We ran r²SCAN on HfNb3N2 (No. 99) and found that its bulk modulus B is 217 GPa.